r2SCAN meta-GGA gives barium difluoride in Fm-3m (C1 fluorite lattice, fully relaxed shear along [100] on the (001) plane) (remark: past the first instability in r2SCAN) a change in volume when sheared to 31.5% strain of 0.3 %, a change in volume when sheared to 35% strain of 0.1 %, a change in volume when sheared to 38.5% strain of -0.4 %, a change in volume when sheared to 42% strain of -1.1 % and a change in volume when sheared to 45.5% strain of -2.0 %.
r2SCAN meta-GGA gives an ordered alloy with Zn on 1 of 16 Ge sites in Ge in Fd-3m (neutral Ge15Zn cell of symmetry F-43m, in tension along [111], other stresses relaxed) a relative change in volume ΔV/V0 under 15% tensile strain of 9.9 %, a relative change in volume ΔV/V0 under 17.5% tensile strain of 11.9 %, a relative change in volume ΔV/V0 under 20% tensile strain of 13.7 % and a relative change in volume ΔV/V0 under 22.5% tensile strain of 15.2 %.